{"compound": "Ba₃HgSe₂Te₂", "space_group": "C2/m, #12", "method": "r²SCAN+rVV10", "magnetic moment per atom [μB per atom]": 0.00}
{"compound": "B₂EuO₄", "space_group": "R-3, #148", "system": "(01-15) surface", "method": "r2SCAN meta-GGA", "E_surf [J m-2]": 0.41}
{"compound": "SrGeO3", "space_group": "Pm-3m", "measured": "SrGeO3 (triclinic, P-1): density = 4.47 g/cm³ (direct density measurement)", "method": "r2SCAN meta-GGA", "calculated density [g/cm³]": 6.29, "ΔE vs. competing phases [meV atom⁻¹]": 84, "cohesive energy E_c [eV per atom]": 5.28}
{"compound": "Al₂P₄Zn₃", "space_group": "P-42c, #112", "method": "r2SCAN meta-GGA", "ΔH_f [eV per atom]": -0.38}
{"compound": "Cu₂₆Na₃", "space_group": "P4/mmm, #123", "method": "r2SCAN meta-GGA", "ΔH_f [eV per atom]": 0.04}
{"compound": "AcB6", "space_group": "Pm-3m", "method": "revTPSS", "calculated density [g/cm³]": 6.62, "DOS at E_F [per eV per atom]": 0.10}
{"compound": "RbScTe₂", "space_group": "R-3m, #166", "method": "HSE06 hybrid DFT", "calculated direct band gap [eV]": 2.03, "calculated energy gap including spin-orbit interaction [eV]": 1.20}
{"compound": "AgAl₄O₇", "space_group": "C2/m, #12", "method": "DFT (PBEsol)", "ΔH_f [eV per atom]": -2.53}